First-principles data

Q: What does ωB97X-D3(BJ) give for the gas-phase ligand exchange MoO2(acac)2 + BH3 → MoH(O)2(acac) + BH2OC(CH3)(CHC(CH3)(O)) (acac: acetylacetonate)?
A: The interatomic distance R(Mo-H) of the newly created bond in the first product is 1.70 Å, the first-product Mayer bond order for the newly created Mo–H bond is 0.92, the Hirshfeld charge of Mo in the first product is 0.86 e, the length of the new boron–oxygen bond in the second reaction product is 1.53 Å, the Mayer bond order of the new B-O bond in the second product is 1.58 and the Hirshfeld charge at the B center of the second product is 0.06 e.